formula & system & theory & remark & bonded C–O distance [angstrom] & length of the C–C bond [angstrom] & z − z(top heavy atom of the adsorbate-free surface) [angstrom] \\
\hline
surface-fluorinated ($\bar{1}$11)-oriented monoclinic HfO$_2$ (fluorine areal density 18.3 nm⁻²) & C atom (bonded to O and 2 C) of intact adsorbed acetone, coverage 0.76 per nm² & r2SCAN+rVV10 & the surface is metastable, as it has a lower form; a bond of the surface opens & 1.24 & 1.48 & 1.0 \\